| Formula | System | Theory | Remark | Reaction energy of the ligand's uptake [eV] |
|---|---|---|---|---|
| HfO2(-111) (monoclinic, fluorinated surface, 18.3 F/nm²) | reaction Hf(OCH3)2* + F* + CH3OH(g) → Hf(OCH3)3* + HF(g) at a top Hf atom (originally bonded to already come out onto the surface, 6.3 Å from its site, and has 6 F), for a reconstructed variant of the surface, lateral cell area 1.31 nm² | HSE06-D3(BJ)//r2SCAN+rVV10 | not checked against measurements; includes a rearrangement of the surface; the surface has many rebuilt forms, and lower ones may exist; the surface is metastable, as it has a lower form | 0.16 |
| α-AlF3, (11-20) surface | reaction AlH2* + F* + SiH4(g) → AlH3* + SiH3F(g) at a top Al atom (originally bonded to 5 F), in-plane supercell area: 1.39 nm2 | ωB97M-V//r2SCAN+rVV10 | not checked against measurements; a state may be metastable | 1.15 |
| SnF4(001) facet | reaction Sn* + F* + SiH4(g) → SnH* + SiH3F(g) at a top Sn atom (originally bonded to 6 F), in-plane supercell area: 1.65 nm2 | RPBE//r2SCAN+rVV10 | not checked against measurements; a state may be metastable | -0.93 |
| CuCl2(001) facet | reaction Cu(CO)* + CO(g) → Cu(CO)2* at a top Cu atom (originally bonded to 4 Cl), in-plane supercell area: 1.67 nm2 | rev-vdW-DF2//r2SCAN+rVV10 | not checked against measurements; a lower magnetic state may exist; an electron also moves, which the equation doesn't show; its electronic state is in doubt | -0.25 |
| LiF(100) facet | reaction Li* + F* + Hacac(g) → Li(acac)* + HF(g) at a top Li atom (originally bonded to 5 F), in-plane supercell area: 1.18 nm2 | r2SCAN+rVV10 | not checked against measurements | 1.04 |
| non-crystalline HfOF2 | reaction HfCl* + F* + SiCl4(g) → HfCl2* + SiFCl3(g) at a top Hf atom (originally bonded to 6 F), in-plane supercell area: 1.39 nm2 | ωB97M-V//r2SCAN+rVV10 | not checked against measurements; one site of one small amorphous model | -0.40 |
| NiF2(110) | reaction Ni(acac)* + F* + Hacac(g) → Ni(acac)2* + HF(g) at a top Ni atom (originally bonded to 5 F), 1.20 nm² cell | HSE06-D3(BJ)//r2SCAN+rVV10 | not checked against measurements; crowded by its periodic images | 0.64 |
| bare amorphous HfO2 | reaction Hf(hfac)3* + Hhfac(g) → Hf(hfac)4* + H* (on O) at a top Hf atom (originally bonded to 5 O), 1.19 nm² cell | HSE06-D3(BJ)//r2SCAN+rVV10 | not checked against measurements; a state may be metastable; crowded by its periodic images; one patch of a glass that a learned potential made | -0.69 |
| bare amorphous Al2O3 | reaction Al* + Hhfac(g) → Al(hfac)* + H* (on O) at a top Al atom (originally bonded to 3 O), 1.11 nm² cell | r2SCAN+rVV10 | not checked against measurements; one patch of a glass that a learned potential made | -3.15 |
| β-Ga2O3 (010), clean surface | reaction Ga(acnac)2* + Hacnac(g) → Ga(acnac)3* + H* (on O) (acnac = 4-iminopent-2-en-2-olate) at a top Ga atom (originally bonded to 3 O), in-plane supercell area: 1.37 nm2 | ωB97M-V//r2SCAN+rVV10 | not checked against measurements; a state may be metastable; crowded by its periodic images; the surface is metastable, as it has a lower form | -1.26 |
| sixfold-coordinated site on ScF3(100) | reaction Sc(acac)* + F* + Hacac(g) → Sc(acac)2* + HF(g) at a top Sc atom (originally bonded to 6 F), in-plane supercell area: 1.62 nm2 | r2SCAN+rVV10 | not checked against measurements; a state may be metastable; crowded by its periodic images | 0.10 |
| HfF4(100) with one added HfF4 unit | reaction Hf(acac)* + F* + Sn(acac)2(g) → Hf(acac)2* + SnF(acac)(g) at the added Hf atom (originally bonded to 6 F), 1.52 nm² cell | HSE06-D3(BJ)//r2SCAN+rVV10 | not checked against measurements | -0.80 |
| bare anatase TiO2 (101) slab | reaction Ti* + HCOOH(g) → Ti(HCOO)* + H* (on O) at a top Ti atom (originally bonded to 5 O), in-plane supercell area: 1.55 nm2 | HSE06-D3(BJ)//r2SCAN+rVV10 | not checked against measurements | -1.27 |
| ZnF2(110) with one added ZnF2 unit | reaction ZnCl* + F* + HCl(g) → ZnCl2* + HF(g) at the added Zn atom (originally bonded to 5 F), in-plane supercell area: 1.65 nm2 | rev-vdW-DF2//r2SCAN+rVV10 | not checked against measurements | -0.34 |
| surface-fluorinated bixbyite Y2O3(111) (F coverage: 3.1 atoms/nm²) | reaction Y(CH3)2* + F* + CH4(g) → Y(CH3)3* + HF(g) at a top Y atom (originally bonded to 3 O and 3 F), in-plane supercell area: 1.94 nm2 | rev-vdW-DF2//r2SCAN+rVV10 | not checked against measurements; a state may be metastable | 3.05 |
| NiCl2(10-14) facet | reaction Ni(py)* + pyridine(g) → Ni(py)2* (py = pyridine) at a top Ni atom (originally bonded to 5 Cl), in-plane supercell area: 1.44 nm2 | RPBE//r2SCAN+rVV10 | not checked against measurements; its electronic state is in doubt | 0.54 |
| LaCl3(10-10) facet | reaction La(NH3)* + NH3(g) → La(NH3)2* at a top La atom (originally bonded to 8 Cl), in-plane supercell area: 1.96 nm2 | ωB97M-V//r2SCAN+rVV10 | not checked against measurements; a state may be metastable | -0.60 |
| HfF4(100) facet | reaction Hf* + F* + HCOOH(g) → Hf(HCOO)* + HF(g) at a top Hf atom (originally bonded to 6 F), in-plane supercell area: 1.52 nm2 | r2SCAN+rVV10 | not checked against measurements | -0.53 |
| fluorinated (110)-oriented rutile SnO2 with a surface fluorine concentration of 9.3 atoms nm⁻² | reaction SnCl3* + F* + SiCl4(g) → SnCl4* + SiFCl3(g) at a top Sn atom (originally bonded to 5 O and 1 F), in-plane supercell area: 1.29 nm2 | HSE06-D3(BJ)//r2SCAN+rVV10 | not checked against measurements; a state may be metastable; sensitive to the slab's thickness; the last uptake includes an O atom's return to its site | 0.12 |
| YF3(010) facet | reaction Y(NMe2)* + F* + HNMe2(g) → Y(NMe2)2* + HF(g) at a top Y atom (originally bonded to 8 F), in-plane supercell area: 1.66 nm2 | HSE06-D3(BJ)//r2SCAN+rVV10 | not checked against measurements; a state may be metastable | 1.46 |
| LaF3(0001) | reaction La* + PMe3(g) → La(PMe3)* at a top La atom (originally bonded to 9 F), 1.33 nm² cell | HSE06-D3(BJ)//r2SCAN+rVV10 | not checked against measurements | -1.06 |
| GaN(0001), with three F for every four top Ga atoms | reaction GaCl2* + F* + HCl(g) → GaCl3* + HF(g) at a top Ga atom (originally bonded to 3 N and 3 F), in-plane supercell area: 1.40 nm2 | rev-vdW-DF2//r2SCAN+rVV10 | not checked against measurements; a state may be metastable; the polar slab has an unscreened field | -0.35 |
| sixfold-coordinated site on GaF3(01-12) | reaction Ga* + F* + Hacac(g) → Ga(acac)* + HF(g) at a top Ga atom (originally bonded to 6 F), in-plane supercell area: 2.01 nm2 | RPBE//r2SCAN+rVV10 | not checked against measurements | -0.17 |
| bare NiO(100) surface | reaction Ni* + H(Me2amd)(g) → Ni(Me2amd)* + H* (on O) (Me2amd = N,N'-dimethylacetamidinate) at a top Ni atom (originally bonded to 5 O), in-plane supercell area: 1.38 nm2 | HSE06-D3(BJ)//r2SCAN+rVV10 | not checked against measurements | -1.27 |